Formula; Space group; Case; Theory; Remark; Result
Na₂HSI; P2₁/m, monoclinic; Cl(S) center, site fraction 1/8; HSE06 hybrid DFT; -; "calculated widest gap near the Fermi level 2.567 eV; calculated gap between filled and empty levels 2.567 eV; net spin moment of the cell 1 μB"
YScN₂; R3m, rhombohedral; neutral Va(Sc) center (site 2 of 4), supercell of 48 atoms; mBEEF; doubtful: the moment doesn't fit the electron count, so bands are partly filled on this k-mesh; "calculated widest gap near the Fermi level 0.679 eV; calculated gap between filled and empty levels 0.000 eV"